DFT (r2SCAN) run on Eu₃MgO₈Si₂ (No. 147) finished: ΔHf = -3.2 eV atom⁻¹
Boltzmann equation in PET-MAD, on a structure that the potential relaxed and DFT didn't run on NaBaP (F-43m), temperature: 300, grain: 50 finished: proportion of lattice thermal conductivity due to interband phonon tunnelling at room temperature (Boltzmann transport, machine-learned interatomic potential) = 3 %, four-phonon scattering rate normalized to the total rate for heat-carrying phonons at room temperature (BTE with MLP force constants) = 22 %, Λ at κ_cum/κL = 0.5 (MLP-based phonon BTE, 300 K) = 55.4 nm, κl,avg (grain size 50 nm, 300 K, MLIP-BTE) = 1.52 W/(m K)
r²SCAN+rVV10 run on LaNaSe₄Sn (No. 4) finished: ρ = 4.94 g/cm³, E_hull (compound itself excluded from the hull) = 58 meV per atom, cohesive energy of the solid = 4.11 eV atom⁻¹
DFT (r2SCAN) run on KO₃RbSi (No. 4) finished: average volume per atom = 17 A^3/atom